Compound, Theory, Remark, Minimum adatom–Al distance in the ground-state adsorption geometry [Å], "Perpendicular height over the clean surface's highest atom, in the most favorable site [Å]", "Adatom local spin magnetic moment, magnitude, by Hirshfeld analysis at the energetically most favorable site [μ_B]"
a single W adatom on Al(111) with Zr in a quarter of its top layer, r²SCAN+rVV10, "the adatom is only metastable, as it can enter the surface; the adatom is metastable, as it's lower once it enters or rearranges the surface; functionals disagree on its spin; the added element's arrangement is assumed", 2.38, 1.45, 1.28